Calculated properties

mTASK run on MgCd2S2Se(100) surface in Imm2, orthorhombic, d_slab = 4.1 Å finished: CBM depth below vacuum = 2.2 eV